Calculated properties

r²SCAN predicts that MgAgCd$_2$ (Pmmn, no. 59) has a field gradient Vzz (Mg) of -0.21 ×10²¹ V/m², a field gradient's asymmetry (Mg) of 0.75, a quadrupole coupling size (Mg) of 1.02 MHz, a highest NQR line (Mg) of 0.282 MHz, a field gradient Vzz (Ag) of -0.71 ×10²¹ V/m² and a field gradient's asymmetry (Ag) of 0.59.
r²SCAN gives Ba$_4$O$_3$F$_2$ (C2/m, no. 12) a mean electron effective mass of 0.67 electron masses.
r²SCAN predicts that Sr$_2$PdAu (P2$_1$/m, no. 11) has a mean Bader basin volume (Sr) of 21.0 Å³, a mean Bader basin volume (Pd) of 35.0 Å³ and a mean Bader basin volume (Au) of 36.6 Å³.
r²SCAN gives WIr$_3$ (Pmmn, no. 59) a field gradient Vzz (W) of 5.80 ×10²¹ V/m² and a field gradient's asymmetry (W) of 0.09.
r2SCAN+U gives FrMnF$_3$ (R$\bar{3}$m, no. 166) a calculated band gap of 3.90 eV.
r²SCAN gives TiV3Al2C2 (P3m1) a mean Bader basin volume (Ti) of 9.8 Å³, a mean Bader basin volume (V) of 10.3 Å³, a mean Bader basin volume (Al) of 17.9 Å³ and a mean Bader basin volume (C) of 10.9 Å³.
r²SCAN gives Ir$_7$Zn$_5$B$_3$ (Pmma, no. 51) a shear modulus of 94.7 GPa, a Young's modulus of 251 GPa, a Poisson ratio of 0.33, a density of 15.2 g/cm³, a hydrostatic bulk modulus of 241 GPa and a universal anisotropy index of 0.26.
r²SCAN gives ScCu$_6$In$_6$ (Immm, no. 71) a plasma frequency of 5.10 eV, a rms Fermi velocity of 8.02 ×10⁵ m/s, a resistivity times mean free path of 16.1 ×10⁻¹⁶ Ω m², a lowest plasma frequency of 4.83 eV, a highest plasma frequency of 5.55 eV and a resistivity times mean free path along best axis of 13.4 ×10⁻¹⁶ Ω m².
r²SCAN gives Rb2Pa(PO4)2 (P-3) a mean Bader basin volume (Rb) of 27.1 Å³, a mean Bader basin volume (Pa) of 18.1 Å³, a mean Bader basin volume (P) of 2.8 Å³ and a mean Bader basin volume (O) of 17.9 Å³.
r2SCAN+U predicts that Sr$_3$AlV$_2$O$_9$ (P$\bar{3}$m1, no. 164) has a site moments (V) of 0.48 μB.
r2SCAN+rVV10 shifted to the HSE06 gap gives CeS$_2$Cl$_5$ (P1, no. 1) a refractive index at 589 nm (at 42° from b) of 1.76, a refractive index at 589 nm (at 41° from a) of 1.82 and a refractive index at 589 nm (at 28° from c) of 2.03.
r²SCAN predicts that Sr$_3$Mg$_2$Zn (P4/mmm, no. 123) has a resistivity times mean free path along worst axis of 17.1 ×10⁻¹⁶ Ω m².